We ran r2SCAN on Sc2BiS (No. 160) and found that its mean Bader charge (Sc) is 1.52 e, its mean Bader charge (Bi) is -1.31 e and its mean Bader charge (S) is -1.74 e.